Computed values

At the r2SCAN level, Gd2AsO5 in P4/n, #85 (remark: the magnetic order is undecided) shows a maximum local moment m_max of 6.85 μ_B, a magnetic polarization J of 0.00 T and an E(lowest non-FM order) − E(FM) of -2 meV per magnetic atom.
At the r2SCAN+rVV10 level, Ba3ThSe7 in Imm2 shows a V/N of 31.5 Å³ per atom.